DFT results

Formula, Symmetry, Case, Theory, Remark, Result
F⁻ attack on B(OH)F–OSi(OH)3 with B–O bond rupture in water (molecular model of borosilicate glass), -, "microsolvated by 3 extra waters, 1 mol/L etchant, associative route", r2SCAN-D4/SMD//B3LYP-D4, this method missed its lab check, "Gibbs energy change ΔG for forming the prereaction complex from the separated reactants at 25 °C -15.1 kJ/mol; relative Gibbs energy of TS1 (B-F formation, 25 °C, separated reactants taken as zero) 2.4 kJ/mol; ΔG of the adduct intermediate with respect to the separate reactants at 25 °C -37.0 kJ/mol; G(product complex) − G(separated reactants) at 25 °C -30.3 kJ/mol"
bare monoclinic ZrO2(-111), -, "O atom (bonded to H and C, and to Zr of the surface; donating an H bond to O) of intact adsorbed EtOH, coverage 0.75 per nm²", PBEsol ΔSCF on r2SCAN+rVV10 geometries, not checked against measurements, core-level O 1s binding-energy shift (relative to O bonded to H and C in gaseous EtOH) -1.08 eV
NW, #221, Al_i migration, PBEsol on r2SCAN geometries, not checked against measurements; a structure wasn't relaxed in its final electronic state, "Em (3D) 7.49 eV; solution energy at the highest saddle point, relative to bulk Al 5.89 eV"
Zn-doped brookite TiO2 (1 Zn on Ti sites and 1 oxygen vacancy per 8 f.u.), -, "lowest in energy of the arrangements tried, cell shape and volume relaxed", HSE06 on r2SCAN+rVV10 geometries, the same calculation in r2SCAN+rVV10 missed its lab check; these methods wrongly put other TiO2 phases below rutile; the brookite cell's phonons weren't tested, total energy with respect to the rutile phase -36.7 meV per formula unit
N_O in a-Ga2O3, -, avg. over sites, DFT-r2SCAN, "a learned potential made the glass; not checked against measurements, and a related check on crystals missed; a single hole may be bound too weakly", E_CBM - E(+1/0) 1.50 eV; E_CBM - E(0/−1) 1.18 eV; E(+1/0) - E_VBM 0.89 eV; E(0/−1) - E_VBM 1.22 eV
zinc blende Ge0.5Si0.5, -, "selenium dopant on a germanium site (Se_Ge), ordered model, q = +2, n_def = 1×10²⁰ cm⁻³, without phonon-carrier scattering", HSE06 (partly with r2SCAN force constants) + T-matrix and Boltzmann transport, "the same calculation in r2SCAN missed its lab check on dopants that give free carriers; from a small supercell, whose images affect the defect strongly; the real, disordered material conducts heat much less well", average inverse phonon lifetime due to defects at 0.5 THz 0.0038 ns⁻¹; average inverse phonon lifetime due to defects at 1 THz 0.064 ns⁻¹; average inverse phonon lifetime due to defects at 1.5 THz 0.34 ns⁻¹; average inverse phonon lifetime due to defects at 2 THz 1.2 ns⁻¹; average inverse phonon lifetime due to defects at 3 THz 14 ns⁻¹; average inverse phonon lifetime due to defects at 4 THz 11 ns⁻¹
beta-N4Si3, #176, "carbon–hydrogen defect pair (C_Si–H_i), spin magnetic moments of 1 and 0 μB in charge states -2 and -3, respectively, metastable in charge state -2", HISS, one charge is never the lowest (negative U); such values missed their lab check, "vertical absorption energy for exciting an electron from the defect at charge -3 to the conduction band 4.62 eV; vertical optical emission energy, defect to valence band, charge -3 before capture 2.00 eV"
amorphous SiCN:H dielectric whose H atomic fraction is 39% (represented by Si36N22C28H54), -, "reaction Si-C + HBr → Si-Br + H-C of one molecule with one Si-C bond, arithmetic mean across 3 typical bonds", r2SCAN+rVV10, this method missed its lab check on reaction energies; the glass is a bond-switching model; many such bonds gave no path, reaction energy relative to the gas-phase molecule and the pristine glass (negative = exothermic) 0.47 eV
monoclinic HfO2(010) between TiN(001) electrodes, -, O atom (bonded to 4 Hf at 2.13 to 2.46 Å and 1 Ti at 2.30 Å; 2.2 Å into the monoclinic HfO2(010) from the electrode's outer plane) in a stack, PBEsol ΔSCF on r2SCAN geometries, "atoms' shifts narrowly missed their lab check; one small model of the interface; the stack has a lower, rebuilt form; the oxide's binding energies are probably too high", "O 1s binding energy relative to the Fermi level, calibrated to one measured line 531.85 eV"
amorphous In-Ga-Zn-O (In:Ga:Zn = 2:1:1), -, "O atom (bonded to 3 In; 2.27 Å from the defect) at an O vacancy holding two H (charge +2; as one H on metal and a hydroxyl; the missing O was bonded to 4 In; nearest metals In at 2.0 Å, In at 2.3 Å, In at 2.4 Å, In at 2.7 Å and In at 3.6 Å)", DFT-r2SCAN, such values missed their lab check; a learned potential made the glass, NQCC C_Q for ¹⁷O 4.80 MHz; ηQ 0.46
clean cubic TaN(100) in a distorted geometry, -, "F atom (bonded to Ta of the surface; one of 4 alike) of reacted SF6 (split into F2S (on Ta) and 4 × F (on Ta)), θ = 0.65 nm⁻²", r2SCAN ΔSCF on r2SCAN+rVV10 geometries, "its lab check passed, but had no case like this; the thin slab distorts; the surface is metastable, as it has a lower form; the slab is probably too thin, so it may be 0.4 eV off; other products may be lower", "F 1s binding energy (referenced to the Fermi level, calibrated to one measured line) 684.21 eV"
"HfO2 (monoclinic, P21/c)", -, "-3% biaxial strain relative to the polar phase's (001) plane, lowest-energy orientation for this phase", HSE06 on r2SCAN+rVV10 geometries, not checked against measurements, "energy of the highest filled state with respect to the polar Pca2_1 film's, with the anions as the alignment reference -0.12 eV; CBM position referenced to the CBM of the polar Pca21 film, using anion alignment -0.45 eV"
"Ga-doped 3C-SiC (F-43m, 4.5×10²⁰ cm⁻³, 0.926% of Si sites substituted)", -, "periodic charge-neutral doping, pristine r2SCAN lattice constants, SOC not included", LAK on r2SCAN geometries, not checked against measurements, doping-induced shift of the lowest sublevel of the split valence band edge -0.206 eV; spectral weight of the lowest VBM-derived level 17 %; dopant-induced energy shift of the second-lowest-lying state split from the valence-band edge 0.078 eV; spectral weight w of the second-lowest-lying state split from the VB edge 82 %
rutile cell of 12 TiO2 formula units with 2 Ti replaced with Bi and 1 O atom removed, -, "lowest arrangement found, stress-free, space group Pm, the ideal rutile cell's axes a ≤ b, single domain at 0 K and fixed strain", DFT-PBEsol, "the same calculation in r2SCAN+rVV10 missed its lab check; the rutile cell is partly reconstructed; the rutile cell can't hold a distortion that may lower it; a very soft mode makes the permittivity uncertain along one axis; functionals disagree on whether it's polar; the cell is polar, so this may be a frozen ferroelectric's response; undoped rutile TiO2 comes out much too soft", average total (electronic + ionic) dielectric constant 47.3; static dielectric constant ε0 in the a direction 47.8; static κ along the b axis 47.8; total (ionic + electronic) dielectric constant in the c direction 46.2
"Mg-doped GaN (P63mc, 1.39% of Ga sites substituted, 6.1×10²⁰ cm⁻³)", -, "periodic charge-neutral doping, pristine r2SCAN lattice constants, SOC not included", LAK on r2SCAN geometries, the same calculation in HSE06 missed its lab check, "computed Eg(doped) − Eg(undoped), taken between host-like band edges 0.005 eV"
Ru 6-mer on monolayer hexagonal BN, -, lowest in energy among the flat-lying isomers, r2SCAN+rVV10, -, shortest Ru-Ru distance in the cluster 2.26 Å; shortest distance to a surface N atom 2.15 Å; cluster net charge from Bader analysis 0.46 e; net Hirshfeld spin moment of the cluster 0.1 Bohr magnetons; cluster adhesion energy referenced to the unrelaxed gas-phase cluster in its supported shape (positive means bound) 1.09 eV
all-amorphous HfO2-on-InGaZn4O7 stack, -, O atom (bonded to 3 Zn at 1.96 to 2.17 Å and 1 In at 2.13 Å; 2.8 Å into the amorphous InGaZn4O7 from the interface) in a stack, r2SCAN ΔSCF on HSE06 geometries, atoms' shifts narrowly missed their lab check; one small model of the interface, ΔBE(O 1s) vs. the amorphous InGaZn4O7 interior mean -0.57 eV
Hf on Ru's site in amorphous Ru50Ta50, -, mean over sites, PBEsol on r2SCAN geometries, not checked against measurements; a learned potential made the glass; only 2 sites gave a value; sites were chosen for an easy hop of the host's atom, solute–vacancy binding energy for an adjacent Ru vacancy (positive = attraction) 0.36 eV; hopping barrier to a neighbouring vacant Ru site 0.21 eV
transition structure for formation of ScHCl2 and SiHCl3 via gas-phase ligand exchange of ScCl3 with SiH2Cl2, -, "singlet channel, step 1 out of 2", ωB97X-D3(BJ), -, magnitude of the imaginary wavenumber 128 1/cm; Sc–Si distance for the extra bond between the two reactants 2.84 Å; order of the additional scandium-silicon bond between the two reacting species from Mayer analysis 0.19; Sc–Cl distance for the extra bond between the two reactants 2.58 Å; order of the additional scandium-chlorine bond between the two reacting species from Mayer analysis 0.44; sum of Hirshfeld charges on the atoms of the first reactant -0.07 e
Y_Mo–V_S complex in free-standing monolayer 2H-MoS2, -, -, dielectric-dependent range-separated hybrid r2SCAN, such values missed their lab check, E(+1/0) - E_VBM 0.40 eV; E_CBM - E(+1/0) 2.36 eV; position of the +1/0 defect transition level relative to E_vac -6.26 eV; E(0/−1) - E_VBM 1.32 eV; E_CBM - E(0/−1) 1.44 eV; position of the 0/-1 defect transition level relative to E_vac -5.34 eV
the aqueous cleavage of the Si-Si bond of SiH(SiH3)2-SiH3 (a cluster model of silicon) by HF with HCl, -, "3 further explicit waters, etchant at 1 mol/L, its parts already together, direct path with no adduct", ωB97M-V/SMD//B3LYP-D4, this method missed its lab check, "gas-phase electronic energy component of the Gibbs free energy of activation at 25 °C 77.6 kJ/mol; ΔΔG‡_solv (continuum model, 25 °C) 2.9 kJ/mol; zero-point energy contribution to the Gibbs free energy of activation at 25 °C -0.1 kJ/mol; thermal enthalpy term in the activation free energy at 25 °C 4.2 kJ/mol; −TΔS‡ at 25 °C 45.0 kJ/mol"
amorphous In-Ga-Zn-O (In:Ga:Zn = 1:2:1), -, "Ga atom (neighbours O at 1.80, 1.88, 1.88 and 1.89 Å; nearest metal Ga at 2.90 Å; 2.35 Å from the defect) at an O vacancy holding two H (charge +1; as H2; the missing O was bonded to 2 In, 1 Ga and 1 Zn; nearest metals Zn at 2.3 Å, In at 2.3 Å, In at 2.5 Å, Ga at 2.5 Å and In at 3.3 Å)", HSE06 on r2SCAN geometries, not checked against measurements; a learned potential made the glass; this method's Ga and In couplings were 30 to 70% too small in two measured radicals; the isotropic part lacks core polarization; this form is never the stable one in HSE06, isotropic ⁶⁹Ga hyperfine interaction A_iso 58.2 MHz; ⁶⁹Ga principal HFCC (smallest in magnitude) 52.5 MHz; ⁶⁹Ga hyperfine coupling Ayy (intermediate-magnitude principal value) 53.4 MHz; principal ⁶⁹Ga HFCC (largest in magnitude) 68.6 MHz
"hexafluorobutadiene adsorbed on Ru(0001), with a full layer of H in fcc hollows", -, 0.99 intact molecules per nm², vdW-DF2, "not checked against measurements; at best metastable, as a reacted form is lower in r2SCAN+rVV10", adsorbate binding energy Eb (more negative = stronger binding) -0.42 eV
Al2O3, #167, "corundum-type, [10-1-1] tensile loading, remaining stresses kept at zero", RPBE, not checked against measurements, engineering tensile strain at peak stress 8.8 %
isolated neutral He–Co atom pair, -, "pair energy minus the sum of the isolated-atom energies, lowest state found", scalar-relativistic CCSD(T), not checked against measurements, pair interaction energy at an interatomic distance of 0.25 Å 759.2 eV; pair interaction energy at an interatomic distance of 0.3 Å 491.4 eV; pair interaction energy at an interatomic distance of 0.35 Å 329.3 eV; pair interaction energy at an interatomic distance of 0.4 Å 227.9 eV; pair interaction energy at an interatomic distance of 0.45 Å 162.6 eV; pair interaction energy at an interatomic distance of 0.5 Å 119.1 eV
alpha-quartz SiO2, P3221, "Mg on Si's site next to a vacancy of O, in its lowest form at each charge", DFT-HSE06, its two charges lie on unlike sites or axes; not checked against measurements, E(0/−1) - E_VBM 4.88 eV
the gas-phase dissociative electron attachment e⁻ + Si(SiMe3)F2 → Si(SiMe3)F⁻ + F, -, -, PBE0-D3(BJ)//ωB97X-D3(BJ), not checked against measurements, thermochemical threshold at 0 K 4.38 eV
180° domain boundary on (11-20) in wurtzite MgS, -, "inversion domain wall, armchair type", DFT-PBEsol, not checked against measurements, EDW 94.4 mJ/m²; Peierls energy barrier for one-step translation of the whole domain wall 94.4 mJ/m²; polarization jump across the domain wall 108.2 μC/cm²
gas-phase dissociation CF3CF=CH2⁺ → CF3CFCH + H⁺, -, "parent molecule: 2,3,3,3-tetrafluoropropene", ωB97M-V//ωB97X-D3(BJ), not checked against measurements, energy of dissociation at 0 K 7.76 eV
bare W(110) substrate, -, "ordered monolayer of the thiol C2H6S (R-SH → RS* + ½ H2, R = ethyl)", optB88-vdW on rev-vdW-DF2 geometries, this kind of calculation missed its lab check, "surface density that minimises the energy per adsorbed molecule (3.54, 4.04 and 4.72 compared) 3.54 molecules/nm²"
adsorbed BH2N(C(CH3)(NCH(CH3)2))(CH(CH3)2) on copper (111), -, -, r2SCAN+rVV10//rev-vdW-DF2, the same calculation in rev-vdW-DF2 missed its lab check, adsorption energy ΔE_ads (exothermic negative) -1.63 eV; formation energy w.r.t. BH3(g) + NH3(g) + CH4(g) + H2(g) 4.57 eV
"TS2 (aqueous Si–O cleavage by HF2⁻, Si(OSiH3)2(OH)-OSiH3 cluster model of SiO2)", -, "3 further explicit waters, etchant at 1 mol/L, associative path; at this point: H transfer", B3LYP-D4/C-PCM, -, Si-O bond distance (bond to the leaving group) 1.853 Å; magnitude of the imaginary wavenumber 121 1/cm